Calculated properties

CaHLiO4Sn in P2_1, no. 4 | PBE0@PBE | computed bandgap 5.12 eV